First-principles data

WUN4 [P4/mmm, no. 123], (001) plane strained biaxially by +0.5% by HSE06 -> D(E) averaged from about 0.2 eV below to about 0.2 eV above E_F 0.130 states/eV per atom, ΔE vs. the undeformed cell 1.256 meV atom⁻¹, average in-plane stress (tensile positive) 3.762 GPa
W5Nb2 [R-3m, no. 166] by r2SCAN -> cell parameter a 4.526 Å, cell parameter along the c axis 19.47 Å, density 15.94 g/cc, average distance from each atom to its closest neighbor 2.744 Å, shortest center-to-vertex distance in the Nb coordination polyhedron 2.774 Å, maximum first-shell bond length around niobium 2.827 Å
In3GaAs3Sb [Amm2] by PBEsol -> cell volume per atom 28.3 Å³ per atom
AlGa2B2As5 [Imm2, no. 44] by HSE06 -> calculated minimum direct band gap 1.204 eV
CuAuSb [F-43m, no. 216] by MS2 -> cell volume per atom 19.9 Å³ per atom
SnGe [Amm2], -0.5% uniaxial strain along [100] by PBEsol -> D(E) averaged from about 0.2 eV below to about 0.2 eV above E_F 0.382 states/eV per atom, σ (uniaxial, tension positive) -0.605 GPa
In3Ni2Co [P-3m1, no. 164] by PBEsol -> softest optical mode frequency at q = 0 (negative if unstable) 89.70 cm-1
L12 Ni3Sn [Pm-3m, no. 221] by PBEsol -> elastic modulus C44 109.8 GPa, Poisson's ratio ν_H in the Hill approximation 0.298, polycrystalline longitudinal sound velocity 5.590 km/s, v_t (polycrystal) 3.001 km/s, Θ_D (elastic) 430.6 K